First-principles data

Formula; Symmetry; System; Theory; Tensile surface stress averaged over directions [N/m]
PuOsB4; Cmmm; (010) surface, ending in Pu over 2 B; r2SCAN; 4.3